HSE06@PBE predicts that orthorhombic Na2GeO3 (#36) has a computed E_g of 4.85 eV.